First-principles data

Compound & Space group & Case & Functional & Remark & Result \\
\hline
ordered Zr0.5Ti0.5O2 & C2 & (001) biaxial strain, ε = -3% & rigid-ion Morse (force field) & doubtful & strain-induced change in total energy 30.96 meV per atom; average in-plane normal stress (+ tensile, − compressive) -12.85 GPa \\
CoAg5 & P4/mmm & - & LDA & - & average DOS within approximately ±0.2 eV of the Fermi level 0.818 states/eV per atom; spin polarisation near the Fermi level -63.22 %; largest local spin magnetic moment μ_spin 1.686 Bohr magnetons \\
ScPd2Ga & P4/mmm & - & r2SCAN & - & E_f -0.79 eV per atom \\
B4NP2As & R3m & - & r2SCAN & - & minimum optical phonon frequency ω_min at the Γ point (imaginary modes negative) 129.6 cm-1 \\
Rb2YScSe4 & P2/m & - & r2SCAN & - & hole eff. mass (directional harmonic avg.) 0.451 m0 \\
Ge5C & Imm2 & - & r2SCAN & - & E_f 0.31 eV per atom \\
Li3GaP2O8 & C2/m & - & r²SCAN+D4 & doubtful: it includes the strain energy of another functional's geometry & E_f -2.53 eV per atom \\
V2Cr3 & I4/mmm & - & MACE-MPA-0 (machine-learned potential) & - & minimum optical phonon frequency ω_min at the Γ point (imaginary modes negative) 135.8 cm-1 \\